First-principles data

At the r2SCAN shifted to the HSE06 gap level, tetragonal TaCu₂AgS₄ in #111 shows a direct absorption edge (α = 1 μm⁻¹) of 3.36 eV, a theoretical excess of the optical onset over the energy gap of 0.58 eV, a direct absorption edge (α = 10 μm⁻¹) of 3.53 eV, a 589 nm absorption coefficient due to k-conserving transitions of 0.00 per μm and an ideal solar cell efficiency for a 0.5 μm thick absorber with direct absorption only of 1.5 %.